Rh self-diffusion along the coincidence interface of Rh(111) with bcc Ta(110), matched at 6:5 surface cells, rotated by 19.5°, Ta strained by -0.4% and -2.4% by DFT (r2SCAN) (remark: this method missed its lab check; an idealized interface; metastable, as the host can rebuild around the defect; the defect probably lies lower away from the interface) => Rh self-interstitial atom formation energy 3.91 eV